Task: estimate the rev-vdW-DF2 result for CCHNH2(ads) on CoSi2(110) with Co/Si termination.
Answer: d(C_ads–Si_surf), shortest 1.86 Å, internal C-C bond length of the adsorbate 1.37 Å, d_C–H of the adsorbed species 1.10 Å, d_C–N of the adsorbed species 1.35 Å and maximum N–H bond distance in the adsorbate 1.02 Å

Q: What does PBEsol give for the band of the symmetric W-O stretch of O bonded to Mo and two W (mixed with the Mo-O stretch of O bonded to Mo and two W; one mode per cell) at the reacting site after the step MoO2Cl2 → MoO2Cl* + Cl* on bare W(110) (1.1 nm² cell) (remark: not checked against measurements; the product may have lower forms)?
A: The infrared intensity I⊥ (per cell, field perpendicular to the surface plane) is 1.1 km/mol.